amorphous In-Ga-Zn oxide (In:Ga:Zn = 1:1:4), O atom (bonded to 2 In and 2 Zn; 2.64 Å from the defect) at interstitial H (charge -1; as H on metal; nearest metals Zn at 1.6 Å, Zn at 1.7 Å, In at 2.9 Å, In at 2.9 Å and Zn at 3.0 Å) by DFT-r2SCAN (remark: such values missed their lab check; a learned potential made the glass; usually not the lowest form at this charge) => nuclear quadrupole coupling constant C_Q of ¹⁷O -1.70 MHz, quadrupole asymmetry parameter η 0.46
gas-phase reaction Ru(chd)(CO)2 + Si(OH)2(OSiH3)2 → RuH(OSi(OH)(OSiH3)2)(chd)(CO)2, second reactant: a molecular model of a geminal silanol; surface modeled: silica; chd: 1,3-cyclohexadiene by r2SCAN-D4//ωB97X-D3(BJ) (remark: not checked against measurements; the new group bends back onto the metal, which a surface may not allow) => ΔH_rxn at 298 K -56.4 kJ/mol
protonolysis reaction SiH2IOCH3(g) + CH3OH(g) → SiH2(OCH3)2(g) + HI(g) by CCSD(T)//ωB97X-D3(BJ) (remark: the same calculation in ωB97M-V missed its lab check on activation energies; its basis overbinds saddles with such heavy atoms, so the barrier is probably too low) => enthalpy barrier at 298 K with respect to the free reactants on the singlet potential energy surface 37.3 kJ/mol
Al3 Cu2 in P-3m1, copper atoms randomly occupying aluminum lattice sites, 6.0 per 100 lattice sites, or 10% of the Al sites, atoms at rest, averaged over directions by LDA + Kubo-Greenwood on PBEsol geometries => residual resistivity ρ_0 12.4 μΩ·cm, concentration-normalised residual resistivity of the defects 2.1 μΩ cm per % of sites